WC (space group P-6m2), WC-type structure, in shear on (10-10) along [-12-10], other stresses relaxed; r²SCAN; stiffness of the softest long-wavelength acoustic wave (at 24.5% shear strain): 40.5 GPa
Si2H6(a) + Cl(a) → SiH3SiH2(a) + HCl(a) on CoSi2(111) (Si-terminated); r²SCAN+rVV10//rev-vdW-DF2 (remark: not checked against measurements; an adsorbed state has a lower form, perhaps behind a barrier; a bond is so stretched that an adsorbate may be little more than its pieces); reaction energy (each species adsorbed separately): -0.63 eV
reaction Rh(acac)3* + H* → Rh(acac)2* + Hacac* on Rh(111) precovered with 5.1 H per nm², 1.57 nm² cell, Hacac: acetylacetone (enol), acac: acetylacetonate; harmonic transition-state theory on rev-vdW-DF2 (remark: this method missed its lab check on clean surfaces' barriers; the barrier may be too low, as DFT didn't follow the whole path; DFT didn't follow the whole path; may be too fast, as any rise to the separated fragments isn't counted); log10 of the forward rate constant in s⁻¹ (200 °C, per site at unit coverages): -3.1; log10 of the forward rate constant in s⁻¹ (300 °C, per site at unit coverages): -0.1; log10 of the forward rate constant in s⁻¹ (400 °C, per site at unit coverages): 2.0
BaTl4 (space group C2/m), r2SCAN-relaxed structure, b < c < a; PBEsol + Boltzmann transport with a constant mean free path (remark: the same calculation in r2SCAN missed its lab check); apparent carrier density from the size of the mean Hall coefficient at 295 K: 1.90 ×10²² cm⁻³; Hall mobility at 295 K per nm of mean free path: 1.24 cm²/(V s)